DFT results

Task: estimate the AM05 result for CsNaS in P-6m2.
Answer: calculated minimum direct band gap 1.978 eV

Q: What does DFT-LDA give for rhombohedral BaSrAsI in R3m (same cell size and shape as BaSrSbI)?
A: The calculated minimum direct band gap is 1.343 eV.

Task: estimate the revTPSS result for orthorhombic B5N3PAs in Imm2 (+1.5% equibiaxial strain in (100)).
Answer: calculated minimum direct band gap 0.346 eV

Q: What does GGA-PBEsol give for In5Al3As8 in R3m (remark: doubtful: the gap is so narrow that the bands may be crossed or inverted)?
A: The calculated minimum direct band gap is 0.132 eV.

Q: What does DSH give for orthorhombic Li2SiS3 in Cmc21 (P = 6 GPa)?
A: The calculated minimum direct band gap is 5.245 eV.

Task: estimate the HSE06 hybrid DFT result for SbSO in I4/mmm (-2% uniaxial strain along [110]) (remark: doubtful).
Answer: calculated minimum direct band gap 1.149 eV

Q: What does HSE06 hybrid DFT give for monoclinic NaCdClBr2 in P21/m?
A: The calculated minimum direct band gap is 4.450 eV.

Q: What does HSE06 hybrid DFT give for A-type Y2O3 in P-3m1 (+0.8% biaxial strain in the (0001) plane)?
A: The calculated minimum direct band gap is 6.005 eV.
In the lab, unstrained Y2O3 (Ia-3) shows a band gap of 5.6 eV (approximate value).

Task: estimate the HSE06 hybrid DFT result for triclinic BaSrB2Se5 in P1 (same cell size and shape as BaSrB2S5).
Answer: calculated minimum direct band gap 2.709 eV

Q: What does GGA-PBEsol give for tetragonal ordered In0.8Ga0.2P in I-4 (-4.5% [100] uniaxial strain)?
A: The calculated minimum direct band gap is 0.624 eV.
In experiments on unstrained In0.8Ga0.2P (alloy, F-43m), the band gap is 1.54 eV (single crystal, 300 K, direct, absorption).

Q: What does HSE06 hybrid DFT give for orthorhombic MgZn4SeTe4 in Imm2 (+2.4% [001] uniaxial strain)?
A: The calculated minimum direct band gap is 2.167 eV.

Task: estimate the DFT-LDA result for rhombohedral CdCN2 in R-3m (+1.5% uniaxial deformation along [1-100], cell otherwise fixed).
Answer: calculated minimum direct band gap 2.233 eV

Q: What does HSE06 hybrid DFT give for orthorhombic LuMoN3 in Cmcm?
A: The calculated minimum direct band gap is 1.652 eV.

Task: estimate the HSE06 hybrid DFT result for Cu2ZnPbS4 in I-42m (remark: doubtful).
Answer: calculated minimum direct band gap 0.289 eV

Task: estimate the DFT-LDA result for tetragonal ordered Ca0.25Sr0.75S in P4/mmm.
Answer: calculated minimum direct band gap 2.143 eV

Q: What does evGW0@r2SCAN give for monoclinic Cd2Si2P3Bi in C2?
A: The calculated minimum direct band gap is 1.104 eV.

Task: estimate the HSE06 hybrid DFT result for monoclinic RuPSe in P21/c (P = 6 GPa).
Answer: calculated minimum direct band gap 1.652 eV

Task: estimate the r2SCAN meta-GGA result for rhombohedral Na2ScInBr6 in R3.
Answer: calculated minimum direct band gap 2.644 eV

Q: What does DD-RSH-CAM give for IBr3 in P-1 (at 2 GPa)?
A: The calculated minimum direct band gap is 2.211 eV.

Q: What does HISS give for orthorhombic RbNaH2I4 in I222?
A: The calculated minimum direct band gap is 4.935 eV and the directionally averaged hole effective mass (harmonic mean) is 0.830 m0.

Q: What does MS0 give for InGa5P4As2 in P3m1 (on the lattice of InAl5P4As2)?
A: The calculated minimum direct band gap is 0.765 eV.

Task: estimate the r2SCAN+rVV10 result for trigonal ordered WSe1.5Te0.5 in P3m1.
Answer: calculated minimum direct band gap 1.167 eV

Q: What does MS-PBEl give for trigonal BaNbBiO6 in P312?
A: The calculated minimum direct band gap is 1.605 eV.

Task: estimate the evGW0@r2SCAN result for rhombohedral BeCd3S2Se2 in R3m.
Answer: calculated minimum direct band gap 2.006 eV